First-principles data

clean Ru(0001) surface, reaction RuO4 → RuO3* + O* at a full inhibitor layer of 3-hexyne (bound by hexyne → C6H9* + ½ H2; 3.2 per nm²), lateral cell area: 1.57 nm² by rev-vdW-DF2//r2SCAN+rVV10 (remark: not checked against measurements) → energy of the adsorbed products relative to the separated reactants -3.13 eV
the reaction MoO2Cl2* + BH2* → MoO2Cl* + BH2Cl* on Mo(321) by r2SCAN+rVV10//rev-vdW-DF2 (remark: this method puts whole depositions too far uphill) → ΔE$_{r}$ (each adsorbed species calculated separately) 1.01 eV
a-SiO$_{2}$ (4.1 OH/nm²), reaction [CHO2]* + MoCl5 → Cl* + [CHO2]MoCl4 at a full inhibitor layer of HCOOH (bound by HCOOH + OH* → CHO2* + H2O; 4.1 per nm²), less one molecule per cell,, lateral cell area: 1.45 nm² by optB88-vdW//r2SCAN+rVV10 (remark: not checked against measurements; one patch of a glass that a learned potential made; the slab has a lower form) → energy of the adsorbed products relative to the separated reactants -0.59 eV
amorphous Si3N4, reaction Si-N + NH3 → Si-NH2 + H-N of one molecule with one Si-N bond, mean over 3 typical bonds by PBE0-D3(BJ) on r2SCAN+rVV10 geometries (remark: the same calculation in r2SCAN+rVV10 missed its lab check on reaction energies; a learned potential made the glass; many such bonds gave no path; at some sites the attacked bond doesn't fully break) → energy change on reaction, starting from the free gas and the gas-free glass (negative when favoured) 1.51 eV